{"compound": "LaC2 (lanthanum dicarbide)", "space_group": "C2/m, No. 12", "method": "DFT-PBEsol", "mean distance from the La site to its 9 nearest neighbours [Å]": 2.774}